{"formula": "the reaction Ru(dmbd)(CO)* → Ru(dmbd)* + CO* on Ru(10-15)", "case": "dmbd: 2,3-dimethylbutadiene", "xc": "RPBE//rev-vdW-DF2", "remark": "this method puts whole depositions too far uphill", "energy of reaction with all species adsorbed separately [eV]": 0.06}
{"formula": "cyclo[C(CHCH2)CHCH(O)CHCHCH]* → cyclo[C(CCH2)CHCH(O)CHCHCH]* + H* on Mo(111)", "xc": "optB88-vdW//rev-vdW-DF2", "remark": "not checked against measurements", "energy of reaction with all species adsorbed separately [eV]": 0.08}